Computed values

Compound	Space group	Case	Theory	Remark	Result
bare InP(110)	-	etch step (*F)(*P)(*PF)2InF2 → the surface without it + InF3(g) (InF3 leaving; once the site has reacted with 3 F2), 1.47 nm² cell	HSE06-D3(BJ)//r²SCAN+rVV10	not checked against measurements; a lower path may exist; it's only for a move to another site; the saddle may be that of another motion	activation energy E<sub>a</sub> 0.74 eV; reverse reaction barrier with an intermediate as the initial state 0.69 eV
the aqueous conversion of [Mg(C6H5O7)(OH)(H2O)2]²⁻ (octahedral, singlet, ligand bound by 1 alcohol OH and 2 carboxyl O, protonated at coordinated alcohol O) to [Mg(C6H5O7)(OH)(H2O)]²⁻ (trigonal bipyramidal, singlet, ligand bound by 1 alcohol OH and 2 carboxyl O, protonated at coordinated alcohol O)	-	balanced by liquid water; ligand, in any protonation state: citrate	LC-ωPBE-D3(BJ)/SMD//B3LYP-D4 with no outer waters	not checked against measurements	ΔG°(25 °C) 3.6 kJ/mol
gaseous CoCp(py)	-	name: (cyclopentadienyl)(pyridine)cobalt	ωB97X-D3(BJ)	-	Hirshfeld charge on Co 0.06 e; sum of Hirshfeld atomic charges over the C5H5 ligand -0.30 e; Hirshfeld charge of the py ligand 0.24 e; Hirshfeld spin population on the Co atom 1.85; Cp spin population (Hirshfeld) 0.10; Hirshfeld spin population on the pyridine ligand 0.04
H at a subsurface interstitial site of Ru(10-11)	-	weakest-bound of 10 H_ads per cell (15.1 nm⁻²) taken to its lowest-energy site with depth between 2.15 and 4.3 Å, the rest remaining H_ads	rev-vdW-DF2	-	H height above the topmost atoms of the clean surface -3.17 Å; shortest H–Ru distance 1.93 Å; distance between H and its nearest H neighbour in the adsorbed layer 4.40 Å; Bader effective charge of H -0.18 e
threefold-coordinated Si atom with one dangling bond and three Si neighbours, near the interface between HfO<sub>2</sub> and Si(001)	-	0.7 Å into the Si from interface 2, the lower (001) face of Si against HfO2, total charge 0, reaction: Si-H + H2O → Si-OH + H2	HISS	one path at one site in one model; an end point may not be fully relaxed; more than one step, with one saddle converged; not checked against measurements	ΔE‡ (forward) 0.85 eV
reconstructed, initially bare β-Si<sub>3</sub>N<sub>4</sub>(0001) surface with 9.3 HF/nm² adsorbed	-	reaction HF(g) → HF(surface, split or whole), 1.50 nm² supercell	rev-vdW-DF2//r²SCAN+rVV10	not checked against measurements; a rebuilt layer, which a real surface needn't reach; its edge-sharing tetrahedra may be unusually reactive	average reaction energy from zero to this coverage -2.79 eV; ΔE<sub>r</sub> averaged over the coverage interval starting at 6.0 nm⁻² and ending at this coverage -0.94 eV
o-HfO<sub>2</sub>	Pca2<sub>1</sub>, orthorhombic	Zr<sub>Hf</sub>–La<sub>Hf</sub> pair, charge 0, spin 1/2, about C1 symmetry, nucleus: La with 8 O at 2.29 to 2.97 Å, part of the defect, 2.32 Å from the atom with the most spin	DD-PBE0 on HSE06 geometries	a lower, rearranged state exists; the electron may be partly the host's own; the isotropic part lacks core polarization	isotropic HFCC for lanthanum-139 115 MHz; axial component T of the ¹³⁹La A-tensor (A∥ = a<sub>iso</sub> + 2T) 50.8 MHz
hydroxylated w-ZnO(10-10) (3.0 terminal OH, 3.0 bridging OH and 3.0 H<sub>2</sub>O per nm²)	-	reaction O-H* + AlMe3 → O-AlMe2* + CH4 (first ligand exchange), 1.34 nm² supercell	rev-vdW-DF2//r²SCAN+rVV10	r2SCAN+rVV10 missed its lab check on barriers	barrier height referenced to the adsorbed state 0.46 eV; apparent activation energy (TS relative to the separated reactants) -0.82 eV; reverse activation energy from the adsorbed products 2.21 eV